When the (001) face of N7Pa5Te3 (P4/nmm, no. 129) is calculated with r2SCAN meta-GGA, the surface energy σ is 0.13 J/m^2.